Relaxed structures from a DFT study of S on O's site near the interface of amorphous HfO2 on monolayer MoS2

They can include metastable forms and reference structures, such as a clean host or a free molecule. Learned potentials proposed many of the starting structures, and made any amorphous part.

A periodic cell (H8Hf46Mo16O95S33, charge +5, net moment 1 μB), relaxed in r2SCAN+rVV10:
198
Lattice="12.6898 0 0 0 10.9897 0 0 0 19.6023" pbc="T T T"
S 7.567 1.531 1.527
S 5.981 4.272 1.537
S 7.579 7.02 1.516
S 5.969 9.786 1.549
S 9.167 9.805 1.538
S 4.371 1.543 1.569
S 10.768 1.546 1.596
S 1.222 1.566 1.614
S 2.804 4.284 1.613
S 9.193 4.262 1.576
S 12.357 4.276 1.61
S 1.247 7.02 1.608
S 4.386 7.03 1.565
S 10.776 6.989 1.586
S 12.341 9.785 1.608
S 2.818 9.809 1.663
Mo 5.981 0.624 3.099
Mo 9.147 0.625 3.108
Mo 4.417 3.365 3.125
Mo 7.574 3.363 3.09
Mo 5.999 6.115 3.084
Mo 9.147 6.109 3.104
Mo 4.419 8.853 3.133
Mo 7.569 8.854 3.069
Mo 10.747 8.851 3.108
Mo 2.806 0.647 3.17
Mo 12.332 0.616 3.158
Mo 1.232 3.37 3.189
Mo 10.759 3.372 3.163
Mo 2.84 6.117 3.159
Mo 12.353 6.107 3.161
Mo 1.234 8.851 3.167
S 7.567 7.042 4.643
S 9.141 9.751 4.615
S 1.202 1.52 4.715
S 4.428 1.541 4.692
S 7.556 1.541 4.659
S 10.707 1.514 4.707
S 2.871 4.282 4.719
S 6.012 4.296 4.651
S 9.136 4.289 4.677
S 12.33 4.296 4.732
S 1.258 7.02 4.724
S 4.451 7.032 4.677
S 10.715 7.024 4.662
S 12.323 9.747 4.682
S 2.835 9.777 4.715
S 6.013 9.779 4.664
H 8.991 10.185 6.738
H 11.301 7.452 6.873
H 8.984 3.277 6.983
O 2.515 1.889 7.106
O 12.043 2.54 7.319
O 12.154 7.521 7.329
H 6.335 5.274 7.413
O 3.653 6.569 7.444
O 11.834 10.661 7.362
O 9.089 10.846 7.438
O 1.599 4.674 7.491
O 6.82 6.105 7.572
Hf 10.682 1.209 7.657
O 8.961 2.806 7.838
O 5.397 3.846 7.806
O 4.318 9.7 7.781
O 1.911 9.681 7.942
Hf 3.612 4.7 8.079
O 11.084 4.967 8.129
Hf 3.093 0.404 8.249
O 5.185 1.031 8.227
Hf 1.085 2.751 8.176
Hf 0.145 5.797 8.37
O 7.591 8.973 8.43
Hf 12.662 9.267 8.386
Hf 3.283 8.098 8.572
Hf 6.581 2.515 8.672
Hf 6 10.182 8.708
O 1.341 7.405 8.996
O 1.056 1.024 9.203
Hf 7.193 7.083 9.164
O 9.103 6.405 9.282
O 7.484 0.674 9.39
O 3.014 3.113 9.396
Hf 9.658 4.439 9.36
O 10.688 8.826 9.408
O 5.261 7.871 9.476
Hf 9.101 10.054 9.455
O 10.397 0.722 9.584
O 7.682 4.019 9.715
O 0.642 4.115 9.824
O 3.499 5.581 9.946
O 3.157 0.079 10.273
O 12.144 6.446 10.255
O 0.466 9.579 10.379
O 10.875 3.101 10.528
O 5.928 2.478 10.595
O 5.791 10.292 10.655
Hf 10.158 7.322 10.82
O 3.083 8.217 10.753
O 6.573 6.108 10.947
O 8.44 8.513 10.868
Hf 1.15 0.427 11.083
Hf 2.701 3.979 11.143
Hf 0.912 7.731 11.062
Hf 4.642 6.743 11.207
O 10.207 5.314 11.251
Hf 12.104 4.592 11.365
O 8.84 10.862 11.415
Hf 6.841 0.889 11.453
Hf 10.188 1.489 11.531
Hf 6.864 4.119 11.578
O 1.381 5.503 11.835
Hf 4.045 10.021 11.758
O 1.568 2.287 11.921
O 8.32 2.42 11.879
O 4.764 4.47 11.953
O 11.634 8.09 12.043
O 12.004 0.649 12.261
O 5.254 8.421 12.39
O 2.186 10.384 12.512
O 4.935 0.618 12.689
Hf 8.335 9.329 12.823
O 1.505 7.862 12.943
O 9.232 7.395 13.02
O 8.272 4.716 13.069
O 3.718 6.503 13.129
O 12.19 3.659 13.177
O 7.283 0.011 13.354
O 2.728 3.904 13.39
O 6.379 2.908 13.459
O 9.941 1.526 13.644
O 12.272 6.206 13.822
O 9.994 9.802 13.767
Hf 1.829 5.961 13.856
Hf 11.099 7.871 13.918
Hf 1.175 2.622 13.961
Hf 4.681 4.213 14.052
Hf 11.479 0.272 14.227
Hf 8.444 2.923 14.168
O 5.988 5.879 14.152
Hf 4.957 7.664 14.241
Hf 1.669 9.405 14.213
Hf 8.012 6.222 14.385
O 7.11 8.309 14.441
Hf 5.833 0.938 14.456
O 12.329 9.354 14.496
O 1.079 0.524 14.554
O 3.723 9.387 14.582
Hf 11.528 4.66 14.94
O 4.516 2.363 15.087
O 12.197 2.206 15.22
O 0.906 4.53 15.18
O 10.039 6.253 15.21
O 1.812 7.434 15.267
O 3.464 5.269 15.369
O 9.983 3.375 15.486
O 7.495 1.71 15.602
O 7.79 4.562 15.567
O 5.762 10.354 15.781
O 2.094 2.501 16.006
O 4.555 7.599 16.292
O 9.381 8.957 16.316
O 1.705 9.661 16.328
O 11.447 0.183 16.476
Hf 7.209 9.003 16.479
O 7.779 7.005 16.625
O 11.881 7.354 16.63
Hf 1.231 0.726 16.659
Hf 3.979 9.627 16.663
O 5.353 4.244 16.82
Hf 11.106 2.408 16.939
O 11.815 4.386 17.016
Hf 1.047 7.723 16.992
O 3.277 0.524 17.061
Hf 4.154 2.448 17.065
Hf 9.949 7.119 17.089
Hf 1.205 3.992 17.153
Hf 3.961 5.716 17.23
Hf 7.201 5.028 17.404
Hf 7.539 1.606 17.612
O 1.859 6.02 17.613
Hf 9.997 10.365 17.663
O 7.972 10.504 17.664
O 0.29 2.219 17.82
O 9.689 1.377 17.973
O 5.632 1.525 17.954
O 3.083 3.878 18.015
O 5.708 9.024 17.99
O 7.809 3.414 18.268
O 9.142 5.728 18.316
O 5.668 6.189 18.382
O 2.838 8.777 18.37
H 5.771 7.142 18.561
O 10.474 8.613 18.604
O 1.172 10.743 18.642
H 5.911 9.58 18.763
H 9.49 5.107 18.974
S 1.524 9.333 19.053
H 10.675 8.338 19.517

A periodic cell (H8Hf46Mo16O95S33, charge +4), relaxed in r2SCAN+rVV10:
198
Lattice="12.6898 0 0 0 10.9897 0 0 0 19.6023" pbc="T T T"
S 7.694 1.611 1.537
S 10.912 7.029 1.524
S 1.418 7.06 1.538
S 7.7 7.091 1.513
S 3.016 9.862 1.537
S 9.266 9.914 1.526
S 1.401 1.638 1.554
S 4.539 1.613 1.568
S 10.889 1.641 1.552
S 2.98 4.348 1.59
S 6.125 4.344 1.558
S 9.312 4.322 1.56
S 12.505 4.338 1.56
S 4.546 7.107 1.577
S 6.119 9.867 1.56
S 12.532 9.865 1.579
Mo 10.879 8.903 3.014
Mo 2.959 0.692 3.121
Mo 6.128 0.692 3.119
Mo 9.295 0.707 3.093
Mo 12.493 0.724 3.085
Mo 1.389 3.438 3.141
Mo 4.559 3.432 3.136
Mo 7.715 3.435 3.103
Mo 10.903 3.447 3.127
Mo 2.982 6.179 3.135
Mo 6.143 6.185 3.104
Mo 9.292 6.176 3.071
Mo 12.506 6.179 3.099
Mo 1.433 8.903 3.068
Mo 4.561 8.937 3.122
Mo 7.712 8.926 3.067
S 7.732 7.111 4.643
S 10.874 7.108 4.597
S 9.323 9.814 4.574
S 12.488 9.813 4.559
S 1.353 1.589 4.668
S 4.546 1.595 4.69
S 7.713 1.609 4.671
S 10.873 1.59 4.663
S 2.99 4.351 4.706
S 6.152 4.362 4.671
S 9.3 4.368 4.664
S 12.485 4.373 4.685
S 1.394 7.106 4.671
S 4.576 7.105 4.681
S 2.963 9.839 4.67
S 6.157 9.841 4.673
H 9.031 10.098 6.7
H 11.24 7.385 6.943
H 9.006 3.314 7.11
O 2.494 1.963 7.178
O 11.847 10.62 7.237
O 12.043 2.542 7.308
O 12.125 7.459 7.326
H 6.279 5.336 7.357
O 9.117 10.778 7.378
O 1.577 4.696 7.543
O 6.681 6.212 7.495
O 3.634 6.555 7.549
Hf 10.706 1.168 7.577
O 5.321 3.8 7.738
O 4.292 9.731 7.784
O 8.951 2.744 7.899
O 1.882 9.709 7.914
O 5.157 1.015 8.239
Hf 3.582 4.665 8.174
Hf 3.08 0.445 8.274
Hf 1.035 2.785 8.275
O 11.011 4.935 8.295
Hf 12.631 9.239 8.334
O 7.554 8.918 8.45
Hf 0.099 5.763 8.481
Hf 6.56 2.513 8.613
Hf 3.238 8.147 8.56
Hf 5.962 10.143 8.809
O 1.293 7.434 9.01
O 0.99 1.041 9.24
Hf 7.173 6.99 9.174
O 7.489 0.605 9.277
O 9.076 6.351 9.339
O 10.672 8.767 9.351
Hf 9.088 10.006 9.397
O 10.456 0.659 9.483
O 2.975 3.121 9.506
O 7.477 4.28 9.53
Hf 9.598 4.322 9.521
O 5.272 8.009 9.522
O 0.599 4.192 9.844
O 3.647 5.497 10.079
O 3.103 0.125 10.293
O 0.402 9.628 10.302
O 12.176 6.479 10.386
O 5.943 2.463 10.504
O 11.098 3.098 10.527
O 3.034 8.231 10.715
Hf 10.166 7.266 10.82
O 8.424 8.462 10.831
O 5.74 10.5 10.75
O 6.484 6.133 11.021
Hf 1.107 0.436 11.12
O 8.531 2.572 11.104
Hf 0.894 7.863 11.083
Hf 4.611 6.886 11.213
Hf 2.889 3.939 11.326
O 10.223 5.261 11.302
Hf 7.081 0.972 11.392
Hf 10.276 1.508 11.355
O 8.882 10.841 11.351
Hf 6.842 4.09 11.497
Hf 12.17 4.61 11.507
Hf 3.986 10.096 11.79
O 1.465 5.373 11.92
O 1.699 2.252 12.004
O 11.605 8.235 12.02
O 4.844 4.175 12.204
O 12.01 0.669 12.27
O 5.178 8.507 12.448
O 2.01 10.152 12.44
Hf 8.232 9.212 12.745
O 9.28 7.294 12.969
O 1.461 7.81 12.998
O 4.434 0.492 13.074
O 6.787 2.351 13.066
O 8.186 4.606 13.054
O 3.733 6.427 13.064
O 7.077 10.79 13.16
O 12.207 3.506 13.295
O 9.736 1.558 13.394
O 2.713 3.954 13.62
O 12.147 6.073 13.557
O 9.868 9.705 13.712
Hf 1.782 6.008 13.913
Hf 11.12 7.888 13.863
Hf 1.25 2.535 14
O 6.037 5.863 14.149
Hf 11.14 0.257 14.16
Hf 8.423 2.927 14.272
Hf 4.591 4.41 14.302
Hf 4.982 7.633 14.268
O 7.156 8.227 14.335
Hf 1.579 9.385 14.31
Hf 5.83 0.855 14.377
Hf 8.052 6.212 14.382
O 12.232 9.5 14.52
O 1.674 0.506 14.569
O 3.506 8.997 14.836
Hf 11.523 4.67 14.955
O 4.756 2.492 15.057
O 10.154 6.292 15.231
O 12.401 1.715 15.308
O 0.858 4.548 15.254
O 10.15 3.212 15.384
O 3.436 5.818 15.394
O 1.168 7.42 15.351
O 7.491 1.705 15.631
O 7.869 4.494 15.558
O 5.715 10.312 15.693
O 2.205 2.587 16.032
O 10.536 0.323 16.089
O 5.274 7.784 16.263
O 9.245 8.886 16.327
O 7.756 6.884 16.505
Hf 7.045 8.917 16.479
Hf 1.385 0.744 16.563
O 5.225 4.445 16.582
O 1.573 9.69 16.593
Hf 3.959 9.477 16.805
Hf 11.093 2.217 16.933
Hf 4.193 2.496 17.025
O 11.77 4.218 17.017
O 3.347 0.514 17.124
Hf 1.138 3.944 17.212
Hf 9.857 7.108 17.171
Hf 7.089 5.049 17.345
O 11.787 7.371 17.312
Hf 1.03 7.72 17.252
Hf 3.781 5.89 17.391
Hf 7.529 1.616 17.632
O 1.625 5.851 17.712
O 3.118 7.867 17.738
Hf 9.8 10.336 17.679
O 7.804 10.52 17.691
O 0.317 2.06 17.808
O 5.615 1.619 18.005
O 3.141 3.941 18.003
O 9.632 1.425 18.127
O 5.625 9.213 18.133
O 7.655 3.459 18.267
O 8.998 5.659 18.304
O 11.847 10.466 18.335
O 5.582 6.117 18.478
O 9.728 8.5 18.733
H 5.896 9.936 18.716
H 5.709 7.005 18.847
H 9.336 4.984 18.909
S 0.377 9.912 19.136
H 10.232 8.243 19.519

A periodic cell (H8Hf46Mo16O95S33, charge +6), relaxed in r2SCAN+rVV10:
198
Lattice="12.6898 0 0 0 10.9897 0 0 0 19.6023" pbc="T T T"
S 4.152 1.49 1.494
S 7.367 1.476 1.502
S 5.771 4.207 1.487
S 4.162 6.937 1.485
S 7.374 6.955 1.489
S 5.769 9.728 1.482
S 8.947 9.747 1.523
S 0.952 1.539 1.591
S 10.538 1.491 1.601
S 2.553 4.218 1.556
S 8.972 4.21 1.573
S 12.105 4.219 1.597
S 0.983 6.949 1.561
S 10.537 6.931 1.585
S 12.101 9.741 1.571
S 2.518 9.724 1.681
Mo 5.751 0.562 3.038
Mo 5.768 6.051 3.029
Mo 4.2 8.773 3.036
Mo 7.339 8.794 3.034
Mo 2.567 0.615 3.098
Mo 8.921 0.562 3.104
Mo 4.186 3.306 3.058
Mo 7.345 3.304 3.069
Mo 12.117 6.044 3.147
Mo 2.603 6.056 3.091
Mo 8.918 6.053 3.104
Mo 0.958 8.769 3.138
Mo 10.515 8.798 3.094
Mo 12.109 0.558 3.153
Mo 0.994 3.319 3.165
Mo 10.528 3.316 3.165
S 4.197 1.481 4.622
S 7.308 1.474 4.632
S 5.763 4.239 4.604
S 4.213 6.978 4.604
S 7.314 6.986 4.614
S 2.611 9.714 4.631
S 5.76 9.714 4.596
S 8.895 9.686 4.604
S 1.003 1.466 4.699
S 10.492 1.457 4.708
S 2.652 4.229 4.659
S 8.895 4.23 4.674
S 12.107 4.241 4.726
S 1.041 6.946 4.689
S 10.491 6.973 4.667
S 12.084 9.686 4.673
H 9.003 10.174 6.738
H 11.317 7.446 6.929
H 9.028 3.283 6.996
O 2.516 1.868 7.08
O 12.089 2.54 7.293
O 12.194 7.522 7.335
H 6.392 5.281 7.429
O 3.707 6.586 7.449
O 11.913 10.674 7.358
O 9.162 10.83 7.429
O 1.657 4.684 7.505
O 6.879 6.113 7.584
Hf 10.734 1.206 7.652
O 9.012 2.804 7.845
O 5.452 3.858 7.806
O 4.367 9.718 7.782
O 1.967 9.698 7.953
Hf 3.673 4.72 8.099
O 5.232 1.044 8.235
Hf 1.123 2.758 8.169
O 11.159 4.962 8.157
Hf 3.14 0.424 8.259
Hf 0.21 5.813 8.389
O 7.639 8.986 8.428
Hf 0.028 9.273 8.394
Hf 3.341 8.115 8.58
Hf 6.637 2.526 8.671
Hf 6.046 10.189 8.724
O 1.397 7.425 9.004
O 1.112 1.051 9.227
Hf 7.254 7.096 9.172
O 9.167 6.411 9.289
O 7.537 0.679 9.384
O 3.075 3.114 9.387
Hf 9.72 4.443 9.378
O 10.749 8.836 9.405
Hf 9.158 10.06 9.449
O 5.318 7.885 9.486
O 10.455 0.734 9.581
O 7.738 4.035 9.715
O 0.722 4.122 9.854
O 3.558 5.589 9.957
O 3.209 0.082 10.289
O 12.213 6.461 10.275
O 0.528 9.592 10.384
O 5.991 2.491 10.597
O 10.95 3.109 10.551
O 5.85 10.297 10.672
Hf 10.226 7.332 10.82
O 3.142 8.225 10.766
O 8.501 8.523 10.859
O 6.631 6.128 10.958
Hf 1.216 0.428 11.099
Hf 2.742 3.98 11.136
Hf 0.982 7.751 11.082
Hf 4.699 6.755 11.219
O 10.272 5.325 11.258
Hf 6.907 0.899 11.443
Hf 12.169 4.609 11.387
O 8.907 10.874 11.407
Hf 10.258 1.494 11.538
Hf 6.921 4.133 11.575
O 1.45 5.53 11.844
Hf 4.097 10.038 11.778
O 1.644 2.285 11.945
O 8.394 2.431 11.882
O 4.828 4.495 11.962
O 11.703 8.127 12.04
O 12.079 0.654 12.29
O 5.296 8.434 12.414
O 2.236 10.374 12.545
O 4.992 0.644 12.687
Hf 8.406 9.349 12.806
O 9.31 7.413 13.005
O 1.58 7.886 12.972
O 8.332 4.738 13.057
O 12.269 3.672 13.201
O 3.79 6.51 13.166
O 7.346 0.025 13.342
O 2.779 3.933 13.394
O 6.451 2.932 13.46
O 10.016 1.535 13.655
O 12.33 6.222 13.8
O 10.066 9.821 13.762
Hf 1.887 5.974 13.863
Hf 11.168 7.899 13.907
Hf 1.252 2.636 13.975
Hf 4.738 4.25 14.054
Hf 11.555 0.281 14.239
Hf 8.527 2.946 14.159
O 6.056 5.908 14.202
Hf 5.021 7.684 14.261
Hf 1.743 9.406 14.273
Hf 5.905 0.991 14.431
Hf 8.092 6.24 14.37
O 7.197 8.325 14.416
O 12.397 9.363 14.549
O 1.18 0.509 14.604
O 3.788 9.414 14.619
Hf 11.6 4.7 14.951
O 4.57 2.399 15.065
O 12.283 2.182 15.237
O 0.967 4.563 15.204
O 10.119 6.29 15.209
O 1.789 7.43 15.303
O 3.509 5.273 15.39
O 10.078 3.396 15.476
O 7.576 1.742 15.588
O 7.89 4.584 15.561
O 5.891 10.384 15.755
O 2.153 2.539 16.018
O 4.52 7.625 16.315
O 9.52 8.99 16.307
Hf 7.383 9.047 16.415
O 11.59 0.186 16.544
O 1.78 9.629 16.497
O 7.876 7.04 16.609
Hf 1.3 0.759 16.677
O 11.952 7.324 16.703
Hf 4.173 9.694 16.672
O 5.432 4.255 16.808
Hf 11.193 2.438 16.942
O 3.357 0.558 16.958
Hf 4.226 2.478 17.044
O 11.888 4.407 17.033
Hf 1.091 7.736 17.036
Hf 10.012 7.127 17.103
Hf 1.286 4.027 17.173
Hf 4.041 5.735 17.237
Hf 7.275 5.043 17.387
Hf 7.609 1.625 17.59
O 8.084 10.544 17.639
O 1.969 6.084 17.688
Hf 10.099 10.396 17.682
O 0.381 2.255 17.839
O 5.695 1.507 17.911
O 5.919 8.985 17.922
O 9.769 1.414 17.961
O 3.162 3.899 18.024
O 7.848 3.427 18.273
O 9.2 5.73 18.319
O 5.763 6.231 18.347
H 5.888 7.196 18.452
O 10.495 8.621 18.629
O 3.353 9.204 18.624
H 6.102 9.515 18.717
O 1.48 10.902 18.813
H 9.547 5.096 18.963
S 1.966 9.537 19.127
H 10.626 8.345 19.553

A periodic cell (H8Hf46Mo16O95S33, charge +4), relaxed in r2SCAN+rVV10:
198
Lattice="12.6898 0 0 0 10.9897 0 0 0 19.6023" pbc="T T T"
S 7.638 1.565 1.534
S 7.65 7.059 1.524
S 9.246 9.838 1.538
S 1.319 1.583 1.614
S 4.451 1.572 1.589
S 10.848 1.579 1.589
S 2.893 4.321 1.623
S 6.056 4.311 1.551
S 9.27 4.295 1.573
S 12.445 4.309 1.605
S 10.86 7.026 1.583
S 1.338 7.061 1.617
S 4.464 7.083 1.591
S 6.041 9.823 1.572
S 12.43 9.813 1.611
S 2.92 9.841 1.651
Mo 6.063 0.661 3.12
Mo 9.228 0.661 3.105
Mo 4.497 3.399 3.142
Mo 7.654 3.398 3.095
Mo 9.227 6.144 3.101
Mo 6.078 6.153 3.101
Mo 7.651 8.89 3.08
Mo 10.832 8.888 3.108
Mo 12.412 0.649 3.153
Mo 2.895 0.671 3.187
Mo 1.316 3.4 3.186
Mo 10.84 3.404 3.156
Mo 12.437 6.141 3.159
Mo 2.92 6.152 3.174
Mo 1.329 8.893 3.169
Mo 4.497 8.901 3.166
S 9.23 9.79 4.616
S 10.786 1.548 4.701
S 1.275 1.553 4.71
S 4.508 1.577 4.711
S 7.645 1.58 4.667
S 2.945 4.313 4.731
S 6.097 4.33 4.664
S 9.222 4.323 4.674
S 12.41 4.327 4.726
S 1.333 7.059 4.729
S 4.531 7.065 4.696
S 7.656 7.076 4.651
S 10.797 7.058 4.654
S 2.911 9.815 4.737
S 6.104 9.818 4.688
S 12.409 9.784 4.68
H 8.989 10.182 6.742
H 11.3 7.457 6.854
H 8.975 3.274 6.984
O 2.518 1.899 7.126
O 12.028 2.537 7.336
O 12.14 7.522 7.335
H 6.32 5.269 7.416
O 3.639 6.56 7.447
O 11.807 10.65 7.367
O 9.067 10.843 7.444
O 1.579 4.67 7.492
O 6.813 6.096 7.576
Hf 10.665 1.205 7.662
O 8.948 2.803 7.838
O 5.38 3.838 7.815
O 4.3 9.691 7.782
O 1.891 9.673 7.942
Hf 3.591 4.691 8.079
O 11.054 4.971 8.119
O 5.17 1.021 8.226
Hf 1.072 2.749 8.188
Hf 3.077 0.393 8.251
Hf 0.119 5.789 8.37
O 7.58 8.964 8.438
Hf 12.643 9.263 8.394
Hf 3.262 8.089 8.572
Hf 6.565 2.505 8.677
Hf 5.985 10.172 8.706
O 1.321 7.396 8.998
O 1.036 1.012 9.201
Hf 7.178 7.075 9.169
O 9.086 6.405 9.297
O 7.467 0.666 9.394
O 2.988 3.118 9.412
Hf 9.64 4.44 9.363
O 10.671 8.823 9.425
O 5.247 7.87 9.47
Hf 9.081 10.047 9.467
O 10.378 0.715 9.585
O 7.667 4.008 9.719
O 0.6 4.114 9.811
O 3.482 5.58 9.945
O 3.142 0.077 10.27
O 12.119 6.444 10.254
O 0.45 9.574 10.386
O 10.848 3.099 10.524
O 5.907 2.467 10.594
O 5.77 10.29 10.65
O 3.064 8.216 10.749
Hf 10.14 7.319 10.846
O 6.551 6.093 10.941
O 8.419 8.507 10.883
Hf 1.129 0.432 11.087
Hf 0.885 7.723 11.066
Hf 2.7 3.98 11.165
Hf 4.624 6.741 11.201
O 10.189 5.309 11.259
Hf 12.087 4.588 11.366
O 8.819 10.854 11.424
Hf 6.818 0.881 11.465
Hf 10.165 1.486 11.531
Hf 6.841 4.107 11.583
O 1.362 5.49 11.836
Hf 4.029 10.011 11.755
O 1.561 2.286 11.926
O 8.292 2.409 11.873
O 4.737 4.445 11.951
O 11.617 8.065 12.067
O 11.981 0.651 12.245
O 5.245 8.416 12.374
O 2.174 10.394 12.508
O 4.918 0.603 12.692
Hf 8.317 9.319 12.844
O 1.475 7.855 12.941
O 9.218 7.386 13.035
O 8.256 4.695 13.065
O 3.685 6.503 13.091
O 12.176 3.641 13.162
O 7.262 0.004 13.364
O 2.715 3.897 13.41
O 6.352 2.891 13.452
O 9.918 1.524 13.635
O 12.253 6.18 13.83
O 9.977 9.793 13.779
Hf 1.812 5.965 13.868
Hf 1.158 2.612 13.979
Hf 11.087 7.848 13.962
Hf 4.667 4.194 14.059
O 5.965 5.859 14.093
Hf 11.458 0.269 14.227
Hf 8.407 2.906 14.17
Hf 4.927 7.647 14.226
Hf 1.655 9.409 14.199
Hf 7.978 6.207 14.38
O 7.074 8.29 14.436
Hf 5.801 0.901 14.476
O 12.318 9.358 14.464
O 1.036 0.535 14.556
O 3.712 9.37 14.565
Hf 11.5 4.614 14.933
O 4.499 2.349 15.095
O 12.155 2.243 15.211
O 0.889 4.519 15.183
O 9.996 6.195 15.195
O 3.468 5.313 15.35
O 1.874 7.455 15.257
O 9.931 3.353 15.501
O 7.458 1.688 15.607
O 7.726 4.534 15.551
O 5.724 10.339 15.797
O 2.073 2.491 16.029
O 4.681 7.605 16.28
O 9.303 8.923 16.306
O 1.679 9.67 16.28
O 11.355 0.188 16.429
O 11.808 7.408 16.489
Hf 7.108 8.959 16.505
O 7.744 6.958 16.602
Hf 1.221 0.691 16.697
Hf 3.893 9.573 16.683
O 5.304 4.252 16.806
Hf 11.061 2.383 16.944
O 11.774 4.379 17.011
Hf 0.991 7.71 16.966
O 3.27 0.504 17.069
Hf 4.119 2.442 17.072
Hf 9.904 7.096 17.057
Hf 1.16 3.973 17.159
Hf 3.915 5.729 17.23
Hf 7.16 5.008 17.394
Hf 7.506 1.58 17.616
O 1.785 5.985 17.577
Hf 9.943 10.331 17.642
O 7.921 10.471 17.665
O 0.235 2.202 17.822
O 9.65 1.341 17.988
O 5.603 1.543 17.974
O 3.055 3.889 18.01
O 5.646 9.034 18.04
O 7.793 3.395 18.246
O 9.106 5.717 18.308
O 2.779 8.634 18.26
O 5.625 6.155 18.402
H 5.722 7.096 18.632
O 10.441 8.576 18.574
O 1.086 10.697 18.564
H 5.851 9.61 18.796
H 9.454 5.099 18.969
S 1.372 9.213 18.96
H 10.675 8.305 19.482
